Ca2AgGa [Fm-3m] by SevenNet-0 (machine-learned potential) → bulk modulus B 39 GPa
ZnSiN2 [I-42d, tetragonal] by SevenNet-0 (machine-learned potential) → isotropic shear modulus μ (Hill approximation) 101.8 GPa, polycrystalline Young's modulus (Hill) 260.2 GPa, elastic modulus C11 290.1 GPa, elastic modulus C12 146.2 GPa, elastic modulus C13 159.3 GPa, elastic modulus C33 254.8 GPa
Hg2MgO3 [Pmm2, orthorhombic] by r2SCAN meta-GGA → theoretical minimum direct energy gap 0.175 eV
Al4ZnAs4S [R3m, rhombohedral], (0001) biaxial strain, ε = +0.8% by DFT (PBEsol) → mean atomic volume 22.4 Å³/atom
La6IrO12 [R-3], +0.8% uniaxial strain along [0001] by r²SCAN+D3(BJ)-ATM → maximum site-projected spin moment 1.398 μ_B, energy relative to the unstrained structure 0.499 meV/atom, uniaxial normal stress (compression negative) 1.242 GPa
BaCdB2O5 [C2] by r²SCAN+D3(BJ) → total (electronic + ionic) dielectric constant 9.7
GaCd [P-6m2, hexagonal], fixed MgGa cell by r2SCAN meta-GGA (remark: doubtful) → average Fermi velocity 13.40 10⁵ m/s
Pb3CdTe4 [Pmmm] by DFT (PBEsol) → elastic-constant Debye temperature TD 177.5 K
GaInO3 [Cmc2_1, orthorhombic], +1.5% uniaxial deformation along [100], cell otherwise fixed by rVV10 → lowest zone-center optical phonon frequency (negative if imaginary) 69.88 cm^-1
Sc3CoN [Pm-3m, cubic] by DFT (PBEsol) → lowest zone-center optical phonon frequency (negative if imaginary) 45.84 cm^-1
AgZrZnSn [Pmmm] by HSE06 hybrid DFT → theoretical energy gap 0.00 eV
RbVCl3 [P63/mmc] by DFT-LDA (remark: not the ground state) → maximum site-projected spin moment 2.186 μ_B; vs observed: ordered moment = 2.3 μB (for V, extrapolated to 0 K)